DFT results

We ran r2SCAN+rVV10 on BiFI2O2Pb2 in #129 and found that its volume is 23.9 Å³/atom.
When SrLaMgFeO6 in Cm is calculated with HSE06, the calculated least direct gap is 2.38 eV.
When Hf3N4Rb in #186 is calculated with r²SCAN (remark: the magnetic order is undecided), the net magnetic moment is 0.06 μB/atom.
When Bi3In3Se8 in #166 is calculated with r2SCAN+rVV10, the density is 6.35 g/cm³, the energy above competing phases is 89 meV/atom, the cohesive energy is 3.12 eV/atom and the states at Fermi level is 0.21 per eV per atom.